Calculations on CsNaLiTaS4 (space group I-4) with Hartree-Fock yield a bulk elastic modulus of 20 GPa.
With r2SCANh, we obtain for Cs2ThAu2Se4 (space group C2/m) a calculated E_gap of 2.23 eV.
Calculations on ScGe2SbSe4S (space group No. 8) with PET-OMat-S (machine-learned potential) yield a maximum phonon frequency at Γ (simulation cell) of 275.1 cm-1.
Calculations on CaF2 (space group No. 189) with DD-RSH-CAM+SOC yield a calculated E_gap of 13.37 eV. Experiment gives CaF2 (Fm-3m) a band gap of 11.8 eV.
Calculations on InGaAlP3 (space group No. 186) with GAM yield a calculated E_gap of 1.50 eV.
With Stillinger-Weber (force field), we obtain for ordered Cd0.25Hg0.75Te (space group No. 160) (at a pressure of 1 GPa) an atomic volume of 33.0 Å3/atom.
With DFT-LDA, we obtain for TiWSi (space group No. 129) an enthalpy of formation of -0.46 eV atom⁻¹.
With r²SCAN, we obtain for Au3VSe4 (space group P-43m) (+0.75% biaxial strain in the (110) plane) a strain-induced change in total energy of 0.493 meV atom⁻¹ and an average in-plane normal stress (+ tensile, − compressive) of 0.391 GPa.